{"compound": "quartz-type GeO2", "system": "vanadium interstitial migration, path: the lowest for long-range travel along one line, charge +2", "method": "DD-r2SCAN", "remark": "a rival form or path lies close; the supercell may bias an open shell's anisotropy; not checked against measurements", "lowest principal value of the migration dipole tensor, P_saddle − ⟨P_ground⟩ with the ground state averaged over its orientations (positive when it dilates the lattice) [eV]": -4.3, "intermediate principal value of the saddle-point elastic dipole tensor relative to the orientation-averaged ground state (positive = expansive) [eV]": -0.7, "maximum eigenvalue of the elastic dipole difference P_saddle − ⟨P_gs⟩, with ⟨ ⟩ the average over orientations (positive = expansive) [eV]": 3.4}
{"compound": "wurtzite BeO", "system": "platinum interstitial migration, path: the lowest for long-range travel within one plane, charge 0", "method": "r²SCAN", "remark": "a rival form or path lies close; not checked against measurements", "lowest principal value of the migration dipole tensor, P_saddle − ⟨P_ground⟩ with the ground state averaged over its orientations (positive when it dilates the lattice) [eV]": -5.9, "intermediate principal value of the saddle-point elastic dipole tensor relative to the orientation-averaged ground state (positive = expansive) [eV]": -2.8, "maximum eigenvalue of the elastic dipole difference P_saddle − ⟨P_gs⟩, with ⟨ ⟩ the average over orientations (positive = expansive) [eV]": 6.4}